DFT results

| Crystal | Symmetry | Theory | Remark | Result |
|---|---|---|---|---|
| WV | Fd-3m, cubic | HSE06 hybrid DFT | - | density of states N(E) averaged over approximately E_F ± 0.2 eV 0.782 states/eV per atom |
| CrB-type zirconium monosilicide | - | GGA-PBEsol | without LO-TO splitting | maximum zone-center phonon frequency (no LO-TO splitting) 406 cm^-1 |